Calculated properties

Crystal, Symmetry, Case, Method, Remark, Result
[Mg(C3H3O4)(H2O)4]+ in water, -, "octahedral, singlet, ligand bound by 2 carboxyl O, protonated at carboxyl O; ligand, in any protonation state: malonate", ωB97M-V/SMD//B3LYP-D4 with no outer waters, -, smallest Mg–O_carboxyl WBI 0.09; highest Wiberg bond index for coordination of the ligand's carboxyl oxygen to magnesium 0.12; WBI for the Mg–O_water bond 0.09
amorphous InGaZnO4 quenched at 270 K/ps, -, "O atom (bonded to 3 In and 1 Zn; 3.23 Å from the defect) at an O vacancy with one H 2.3 Å away (charge -1; as H on metal; the missing O was bonded to 2 In and 2 Zn; the metals nearest to the vacant site are Zn at 1.6 Å, In at 1.8 Å, Zn at 1.9 Å, In at 2.3 Å and Ga at 3.4 Å)", r2SCAN, "such values missed their lab check; a learned potential made the glass; it may ionize in a larger cell; metals trap two of the electrons, and in HSE06 such forms are almost never as stable as charge +1", ¹⁷O quadrupolar coupling constant C_Q -2.02 MHz; quadrupole asymmetry parameter η 0.23
amorphous In-Ga-Zn oxide (In:Ga:Zn = 1:2:1), -, "O atom (bonded to 2 In, 1 Ga and 1 Zn; 3.61 Å from the defect) at an O vacancy (charge +2; the missing O was bonded to 1 In, 1 Ga and 1 Zn; nearest metals Zn at 2.4 Å, Ga at 2.8 Å, In at 2.9 Å, Ga at 3.1 Å and Ga at 3.2 Å)", r2SCAN, "not checked against measurements; a learned potential made the glass; without the cell's charged background, about 0.2 eV higher per unit of positive charge; with the core hole its sign may differ", initial-state oxygen 1s core-electron binding energy minus its mean value in the film without defects 0.00 eV; initial-state O 1s core-level shift (CLS) from the same atom's binding energy in the pristine structure 0.12 eV
the aqueous cleavage of the Ge-Si bond of Ge(SiH3)(OH)2-SiH3 (a cluster model of SiGe) by water, -, "no further explicit waters, etchant at 1 mol/L, direct path with no adduct", PBE0-D3(BJ)/SMD//B3LYP-D4, this method missed its lab check, "complexation free energy at 25 °C (reactant complex minus separated reactants) 9.4 kJ mol⁻¹; free energy of activation (ΔG‡) measured from the separate reactants for Ge-Si bond rupture accompanied by Ge-O bond formation and hydrogen transfer at 25 °C 176.7 kJ mol⁻¹; product-complex free energy at 25 °C, referenced to the free reactants -2.4 kJ mol⁻¹"
magnesium monoxide, -, "Pd replacing Mg, charge 0, spin 1, about Oh symmetry", HSE06, -, integrated spin density summed over all Mg sites 0.01 electrons; integrated spin density summed over all O sites 0.63 electrons; integrated spin density summed over all Pd sites 1.36 electrons
non-crystalline In–Ga–Zn oxide with [In]:[Ga]:[Zn] = 2:1:3, -, "Ga atom (bonded to 5 O; to 4 O without the defect; 3.79 Å from the defect) at interstitial H (charge +1; as a hydroxyl; nearest metals Zn at 2.4 Å, Zn at 2.5 Å, In at 2.5 Å, Ga at 2.7 Å and In at 2.7 Å)", r2SCAN, such values missed their lab check; a learned potential made the glass; includes a lasting rearrangement of the glass, ⁷¹Ga quadrupolar coupling constant C_Q 14.4 MHz; quadrupole asymmetry parameter η 0.59
germanium, -, "complex formed by substitutional P and substitutional P, total magnetic moment 1 μB for q = +1 and 0 μB for q = 0", HSE06, the pair isn't bound at some charges, ε(+/0) − E_v 0.35 eV; E_c − ε(+/0) 0.44 eV
antipolar orthorhombic (Pbca) HfO2 with Si on 6.25% of the cation sites and Ti on 6.25% of the cation sites, -, "stress-free, one quasi-random Hf28Si2Ti2O64 cell", r2SCAN, not checked against measurements; the polar phase is strongly distorted, relative energy with respect to the ferroelectric Pca2_1 phase 36.7 meV per formula unit
wolfram, Im-3m, "ordered Cr-for-W substitution (1 per 16 W sites), neutral W15Cr supercell, space group Pm-3m, uniaxial tension along [100], transverse stresses relaxed", PBEsol, -, tensile Cauchy stress σ at a strain of 1% 3.98 GPa; tensile Cauchy stress σ at a strain of 2.5% 9.54 GPa; tensile Cauchy stress σ at a strain of 5% 17.9 GPa; tensile Cauchy stress σ at a strain of 7.5% 24.4 GPa; tensile Cauchy stress σ at a strain of 10% 28.2 GPa; tensile Cauchy stress σ at a strain of 12.5% 28.9 GPa
clean m-ZrO2(-111), -, "I atom (bonded to Hf, and to Zr of the surface; I-Hf 2.93 Å, I-surface Zr 3.20 Å) of intact adsorbed HfI4, at a coverage of 0.75/nm²", r2SCAN+rVV10, -, height relative to the topmost heavy atom of the surface before adsorption 2.1 Å
the reaction ScCp2Cl* → Sc(cyclo[CCHCHCHCH])CpCl* + H* on Sc/Si-terminated ScSi(010) (axes c < a < b), -, -, RPBE//rev-vdW-DF2, -, energy barrier for the surface reaction from the adsorbed initial state 0.74 eV; saddle-point energy with respect to the gaseous reactant 0.08 eV
"excess Ni atom dissolved in methylated organosilicate (SiCOH), one –CH3 per Si", -, "-1 charge state, Fermi level at the middle of the gap, averaged over supercells using the most stable site in each", HSE06 on r2SCAN geometries, not checked against measurements; the glass is a bond-switching model, formation energy with μ_Ni set to the energy of an isolated Ni atom 0.91 eV
bare Cu(111) slab, -, "C atom (bonded to 3 H and C; one of 4 alike) of intact adsorbed (di-sec-butylamino)silane, at a coverage of 1.14/nm²", r2SCAN on r2SCAN+rVV10 geometries, the hole is probably overscreened in this small cell, "Bader charge on C in the core-hole state, including the charge of the hole -1.10 e; ΔN_Bader of the adsorbate (core-hole state minus ground state, overestimates charge transfer) 0.47"
reaction of the SiCN model cluster Si(CH3)2(NH2)-NHSiH3 with OH⁻ and N(CH3)4⁺ in water that breaks the Si–N bond, -, "explicit solvation by 3 extra waters, 1 molar etchant in preassociated form, associative channel", LC-ωPBE-D3(BJ)/SMD//B3LYP-D4, this method missed its lab check; the change with temperature is unreliable; ωB97M-V's Si-N barriers are far below those from measured etch rates, log10 of the per-bond transition state theory rate in s⁻¹ at 80 °C with 1 M preformed etchant complex -1.4
RhSi, P213, "B20 structure, in tension along [111], other stresses relaxed", r2SCAN, -, transverse strain along [2-1-1] at 15% tensile strain -3.9 %; transverse strain along [2-1-1] at 17.5% tensile strain -4.5 %; transverse strain along [2-1-1] at 20% tensile strain -5.3 %; transverse strain along [2-1-1] at 22.5% tensile strain -6.1 %; transverse strain along [2-1-1] at 25% tensile strain -6.9 %
"AlN(10-10) with all top-layer Al and N atoms singly terminated by OH and H, respectively", -, "etch step *Al + *NH2 + HF(g) → *Al-F + NH3(g) (HF turning NH2 into NH3; once the site has reacted with 1 HF), 0.93 nm² surface cell", r2SCAN+rVV10, "the surface is metastable, as it has a lower form", zero-point energy term in the adsorption energy of the pre-reaction complex 0.08 eV; zero-point energy correction to the reaction energy from separated reactants to separated products 0.00 eV
monoclinic hafnium(IV) oxide, -, "complex formed by a vacancy on the O sublattice and Lu replacing Hf, lowest-energy structure taken separately for each charge", DD-r2SCAN, not checked against measurements, "min eig(P_ij), elastic dipole tensor, q = -1, E_F − E_VBM = 0 (positive for expansion) 2.5 eV; second-largest principal value of the elastic dipole tensor P_ij at q = -1 with the Fermi level at the valence band edge (positive sign for expansion) 4.5 eV; largest eigenvalue of the defect force-dipole tensor at charge -1, with the Fermi level at the valence band edge (positive when the defect expands the lattice) 9.3 eV"
"slab model of the tetragonal Hf0.5Zr0.5O2 (101) surface (P42/nmc, free-standing, 6 cation layers)", -, "indexing cell 3.6 × 3.6 × 5.2 Å, Hf–Zr alternating-plane order, bare faces, 2 Sm-for-Hf and 1 O vacancy per 45 Å² cell, dopants in the second cation layer from the surface", LDA on r2SCAN+rVV10 geometries, the same calculation in r2SCAN+rVV10 missed its lab check; the doped film is only metastable with the dopants in the middle; includes a rearrangement of a face with the dopants in the middle, "segregation energy relative to the film centre, negative if favourable -0.478 eV per Sm"
(110) BaTiO3/BaZrO3 perovskite SL, -, "alternating layers 1 and 1 cation planes thick, unstressed, P4mm structure, pseudocubic setting with a ≤ b", PBEsol on r2SCAN+rVV10 geometries, not checked against measurements, average a-axis dynamical effective charge of titanium 6.25 e; average Z*_bb(Ti) 6.25 e; mean cc component of the Born effective charge tensor of Ti 4.85 e; average a-axis dynamical effective charge of oxygen -3.05 e; average Z*_bb(O) -3.05 e; mean cc component of the Born effective charge tensor of O -2.75 e
second intermediate in the aqueous cleavage of the Si-O bond of Si(OH)F2-OH by two HF, -, "3 further explicit waters, etchant at 1 mol/L, its parts already together, associative path; at this point: adduct", B3LYP-D4/C-PCM, -, interatomic distance r(Si-O) for the bond to the departing group 1.836 Å
a shorted capacitor of polar (Pca21) HfO2 (111) between Ag(111) electrodes, -, "6 cation planes thick, fcc Ag strained to fit the film, abrupt single-domain model, polarization counted from cubic fluorite, at the interface that the polarization points toward", r2SCAN+rVV10, not checked against measurements; the electrode is strained by up to 7.0%; an electrode reconstructed, areal density of O(film)–Ag(electrode) contacts 6.7 per nm²; shortest distance from a film oxygen atom to an electrode silver atom 2.30 Å; interatomic distance averaged over O(film)···Ag(electrode) contacts 2.39 Å; areal density of Hf(film)–Ag(electrode) contacts 17.8 per nm²; shortest distance from a film hafnium atom to an electrode silver atom 3.08 Å; interatomic distance averaged over Hf(film)···Ag(electrode) contacts 3.43 Å
gallium monoarsenide, -, "Ru at an interstitial site, total magnetic moment 0 μB for q = +2 and 1 μB for q = +1", HSE06, -, configuration coordinate displacement ΔQ for the +2/+1 transition 3.04 amu^½ Å; maximum displacement of any atom between the q = +2 and q = +1 geometries 0.14 Å
gaseous Ru(OAc), -, name: (acetato)ruthenium, binary-encounter-Bethe (BEB) theory on G0W0 levels//ωB97X-D3(BJ), not checked against measurements, total ionization cross section at an incident electron energy of 8 eV 0.0304 Å²; total ionization cross section at an incident electron energy of 10 eV 0.568 Å²; total ionization cross section at an incident electron energy of 12 eV 1.63 Å²; total ionization cross section at an incident electron energy of 15 eV 3.47 Å²; total ionization cross section at an incident electron energy of 20 eV 6.74 Å²; total ionization cross section at an incident electron energy of 30 eV 11.1 Å²
α-aluminum(III) oxide, R-3c, "vanadium replacing Al, lowest-energy structure taken separately for each charge", r2SCAN, the supercell may bias an open shell's anisotropy; not checked against measurements, "minimum principal component of the elastic dipole tensor for q = 0 (positive = expansive) 6.3 eV; middle principal value of the elastic dipole tensor P_ij at q = 0 (positive = expands the crystal) 7.4 eV; highest principal component of the elastic dipole tensor, P_max (charge state 0, positive for expansion of the host) 7.4 eV"
CoSi, P213, "N trapped at a vacancy of Co, N next to 3 Si and 1 Co", r2SCAN, -, q_Bader(N) -2.11 e; Bader atomic volume of nitrogen 11.1 Å^3
"hydroxylated α-cristobalite SiO2(101) (single silanols, 4.9 OH/nm²)", -, "reaction O-SiHCl2* + H2 → O-SiH2Cl* + HCl (co-reactant's ligand exchange; following O-H* + SiHCl3 → O-SiHCl2* + HCl; the grafted Si is bonded to one O of the surface), 1.63 nm² supercell", transition-state theory on HSE06-D3(BJ)//r2SCAN+rVV10 with a ωB97M-V cluster correction, r2SCAN+rVV10 missed its lab check on barriers, base-10 logarithm of the forward reaction rate (s⁻¹ per vacant site) for the gaseous reactant at 1 Torr and 100 °C -25.6; base-10 logarithm of the forward reaction rate (s⁻¹ per vacant site) for the gaseous reactant at 1 Torr and 200 °C -19.3; base-10 logarithm of the forward reaction rate (s⁻¹ per vacant site) for the gaseous reactant at 1 Torr and 300 °C -15.2; base-10 logarithm of the forward reaction rate (s⁻¹ per vacant site) for the gaseous reactant at 1 Torr and 400 °C -12.3
tetragonal strontium titanium trioxide, -, "Au replacing Ti, charge -3, atom: Ti with 6 O at 1.75 to 2.10 Å, 4.6 Å from the defect", r2SCAN ΔSCF, "such values missed their lab check, which had only other elements; less sure, as charge may have moved towards the hole", Ti 2p core-level binding energy shift from the defect-free crystal -0.53 eV; final-state contribution to the Ti 2p core-level shift relative to the perfect crystal 0.20 eV
reaction SiH2Cl2* → SiH2Cl* + Cl* on Si-terminated TaSi2(10-12) precovered with 7.9 CH3O per nm², -, surface cell area 1.53 nm², r2SCAN+rVV10//rev-vdW-DF2, "the same calculation in rev-vdW-DF2 missed its lab check on clean surfaces' barriers; the layer has a lower arrangement that the search missed; the saddle has no imaginary mode on a rigid slab; the surface itself rearranges; counts from the reactant's rearranged layer; the top may be too high, as its layer is in a higher form than the reactant's; the search may have missed a lower arrangement of the layer; may include a further rebuilding of the surface; a lower path, on which other bonds change too, may exist; the barrier may be too low, as DFT didn't follow the whole path; it binds differently on the clean surface", "TS energy shift, covered minus clean surface, gas-referenced 1.25 eV"
second intermediate in the aqueous cleavage of the Si-O bond of Si(OH)3-OH by HF with H3PO4, -, "3 further explicit waters, etchant at 1 mol/L, its parts already together, associative path; at this point: adduct", B3LYP-D4/C-PCM, -, interatomic distance r(Si-O) for the bond to the departing group 1.674 Å; bond angle between the newly attached and departing groups 93 degrees
hydroxylated hexagonal-phase La2O3 (0001) (OH coverage = 10.0 nm⁻²), -, "reaction OH* + aniline → NHPh* + H2O (surface group's replacement), 1.20 nm² surface cell", ωB97M-V//r2SCAN+rVV10, not checked against measurements; a higher saddle may lie on the way; a more strongly bound state lies off this path; the barrier may be largely the molecule's release from another site; the product isn't quite the equation's; the saddle covers only part of the step; the saddle may be that of another motion, "activation barrier from the adsorbed state 1.09 eV; maximum uphill energy along the full pathway through desorption, from any state to any later one 1.67 eV"
tetragonal MoSi2(110) ∥ TiN(001) coincidence interface with P on an Si site, -, "area per solute 1.06 nm², supercell with 6:12 surface cells, rotation angle 1.7°, in-plane strains in TiN of 2.7% and -3.8%", r2SCAN, "this method missed its lab check; an idealized interface, with no sites tried inside the TiN", "Δ(2γ_int) per solute atom in the Rice-Wang model, solute on the TiN fracture surface (negative = embrittling) 1.51 eV; shift in the work of separation per unit interface area due to segregation, for cleavage leaving the solute on TiN 0.23 J/m^2"
monoclinic diarsenic triselenide, P21/c, "Co replacing As, Wyckoff position 4e, coordinated by 3 Se at 2.42 Å on average", HSE06, less sure for a partly filled d or f shell; this method missed its lab check, ε(0/-) − E_v 0.43 eV; E_c − ε(0/-) 1.60 eV